| crystal | system | theory | remark | shortest bond from adsorbate O to surface Mo [Å] |
|---|---|---|---|---|
| O_ad on acac/Mo(321) with an acac areal density of 1.8 nm⁻² | 1.67 nm² cell, acac: acetylacetonate | rev-vdW-DF2 | the layer has a lower arrangement that the search missed | 1.88 |